Computed values

RaGaSiH (space group P63mc, No. 186); r2SCAN; average volume per atom 22.0 Å3/atom
LiAcPo2 (space group R-3m, No. 166); r2SCAN+rVV10; net spin moment 0.00 μB per atom
NiH (space group Fm-3m, No. 225); r2SCAN; smallest principal value of the phonon-limited resistivity tensor at 300 K 5.06 μΩ cm; maximum-to-minimum directional resistivity ratio 1.00; electrical resistivity due to phonon scattering at 77 K, calculated with Ziman's formula and the r2SCAN functional 0.35 μΩ cm; r2SCAN phonon-limited TCR at 300 K 0.57 % per K; Drude mean free time of electrons at 300 K from the r2SCAN functional 28.4 fs; plasma energy ħω_p (r2SCAN) 5.84 eV
Zn2I3Cl (space group P2221, No. 17); HSE06; computed lowest direct bandgap 4.23 eV
Li2LaO2(OH) (space group P21/m, No. 11); r2SCAN (remark: without LO-TO splitting); maximum zone-center phonon frequency (no LO-TO splitting) 3755 cm⁻¹
K2Sr2N (space group R-3m); r2SCAN+rVV10; theoretical density 2.16 g/cm3; cohesive energy per atom 2.46 eV atom⁻¹; density of states at the Fermi level 0.457 per eV per atom
InGaAl3As5 (space group P1, No. 1); r2SCAN+rVV10; theoretical density 4.50 g/cm3; energy relative to competing phases 5 meV per atom; cohesive energy per atom 3.74 eV atom⁻¹
ScTaS4 (space group P2/m, No. 10); HSE06 with spin-orbit coupling; E_inv (HSE06, negative for inverted bands) 0.70 eV; HSE06+SOC band gap 0.58 eV; topological gap (HSE06) 0.00 eV
Cs2Ag3I7 (space group Pm, No. 6); r2SCAN+rVV10 with independent particles and HSE06's gap, at long wavelengths; independent-particle birefringence Δn in the long-wavelength limit 0.900; static refractive index in the independent-particle approximation 2.30
KHg4In6 (space group P4/mmm, No. 123); PBE; theoretical density 7.63 g/cm3; energy relative to competing phases 52 meV per atom; cohesive energy per atom 1.45 eV atom⁻¹; density of states at the Fermi level 0.36 per eV per atom
CoPtCu2Au7O2 (space group P3m1, No. 156), wavelength: 633, thickness: 10; r2SCAN+rVV10, from the optical spectrum; Drude plasma energy ħω_p 5.89 eV
Y2CI2 (space group R-3m, No. 166); HSE06; computed lowest direct bandgap 1.59 eV